Calculated properties

Crystal, Theory, Remark, Migration barrier of the Mn interstitial or interstitialcy (along [11-3]) [eV]
Mn diffusion along the Σ11 (332)[1-10] symmetric tilt grain boundary in fcc Cu, RPBE, the same calculation in r2SCAN missed its lab check; may depend on the cell's width, 1.27